| crystal | space group | method | result |
|---|---|---|---|
| CaScNi2Al4 | Amm2 | r2SCAN | Ca 3d partial density of states at the Fermi level per eV per Ca atom 0.39; Sc 3d partial density of states at the Fermi level per eV per Sc atom 0.91; Ni 3d partial density of states at the Fermi level per eV per Ni atom 0.29; Al 3p partial density of states at the Fermi level per eV per Al atom 0.38 |
| V7Ge | I4/mmm, No. 139 | r2SCAN | V 3d partial density of states at the Fermi level per eV per V atom 0.87; Ge 4s partial density of states at the Fermi level per eV per Ge atom 0.025; Ge 4p partial density of states at the Fermi level per eV per Ge atom 0.20 |
| Yb2Zn3Ge3 | C2/m | r2SCAN | Yb 5d partial density of states at the Fermi level per eV per Yb atom 0.24; Yb 4f partial density of states at the Fermi level per eV per Yb atom 1.46; Zn 3d partial density of states at the Fermi level per eV per Zn atom 0.009; Ge 4s partial density of states at the Fermi level per eV per Ge atom 0.012; Ge 4p partial density of states at the Fermi level per eV per Ge atom 0.26 |
| La4SnTe2S | Imma | r2SCAN+rVV10 | La 5d partial density of states at the Fermi level per eV per La atom 0.64; La 4f partial density of states at the Fermi level per eV per La atom 0.12; Sn 5s partial density of states at the Fermi level per eV per Sn atom 0.002; Sn 5p partial density of states at the Fermi level per eV per Sn atom 0.17; Te 5s partial density of states at the Fermi level per eV per Te atom 0.003; Te 5p partial density of states at the Fermi level per eV per Te atom 0.072 |
| AgZn6Ga12 | R-3, No. 148 | r2SCAN | Ag 4d partial density of states at the Fermi level per eV per Ag atom 0.055; Zn 3d partial density of states at the Fermi level per eV per Zn atom 0.012; Ga 4s partial density of states at the Fermi level per eV per Ga atom 0.080; Ga 4p partial density of states at the Fermi level per eV per Ga atom 0.28 |
| TaNb14Al | P4/mmm, No. 123 | r2SCAN | Ta 5d partial density of states at the Fermi level per eV per Ta atom 0.88; Nb 4d partial density of states at the Fermi level per eV per Nb atom 1.10; Al 3p partial density of states at the Fermi level per eV per Al atom 0.32 |
| ZrPd14Ag | P4/mmm, No. 123 | r2SCAN | Zr 4d partial density of states at the Fermi level per eV per Zr atom 0.14; Pd 4d partial density of states at the Fermi level per eV per Pd atom 1.06; Ag 4d partial density of states at the Fermi level per eV per Ag atom 0.067 |
| Nb4VS8 | P6_3/mmc, No. 194 | r2SCAN | Nb 4d partial density of states at the Fermi level per eV per Nb atom 0.81; V 3d partial density of states at the Fermi level per eV per V atom 0.34; S 3p partial density of states at the Fermi level per eV per S atom 0.11 |
| Zr3PdAl3Ge2 | P-62m, No. 189 | r2SCAN | Zr 4d partial density of states at the Fermi level per eV per Zr atom 1.23; Pd 4d partial density of states at the Fermi level per eV per Pd atom 0.19; Al 3p partial density of states at the Fermi level per eV per Al atom 0.15; Ge 4s partial density of states at the Fermi level per eV per Ge atom 0.006; Ge 4p partial density of states at the Fermi level per eV per Ge atom 0.096 |
| Mn2Pd5Pt2 | P-1, No. 2 | r2SCAN | Mn 3d partial density of states at the Fermi level per eV per Mn atom 0.20; Pd 4d partial density of states at the Fermi level per eV per Pd atom 0.85; Pt 5d partial density of states at the Fermi level per eV per Pt atom 0.87 |
| TaV5W4 | P4/mmm | r2SCAN | Ta 5d partial density of states at the Fermi level per eV per Ta atom 0.86; V 3d partial density of states at the Fermi level per eV per V atom 1.06; W 5d partial density of states at the Fermi level per eV per W atom 0.63 |
| WMoTeS3 | P3m1 | r2SCAN+rVV10 | W 5d partial density of states at the Fermi level per eV per W atom 0.006; Mo 4d partial density of states at the Fermi level per eV per Mo atom 0.12; Te 5s partial density of states at the Fermi level per eV per Te atom 0.00; Te 5p partial density of states at the Fermi level per eV per Te atom 0.19; S 3p partial density of states at the Fermi level per eV per S atom 0.004 |